DFT results

r²SCAN+rVV10 predicts that an I atom (bonded to 3 Ir of the surface) of reacted SiH2I2 (split into HISi (on Ir and O), OH (with O from the slab, with no bond to the surface) and I (on Ir)) on Ir(111), with a quarter layer of O in fcc hollows (2×2) (coverage 0.98 per nm²) (remark: other products may be lower) has a min. I-Ir bond length (to surface) of 2.73 Å, a distance from I to the farthest surface Ir atom bonded to it of 2.81 Å and a z coordinate relative to the highest non-hydrogen atom of the slab without adsorbate of 1.1 Å.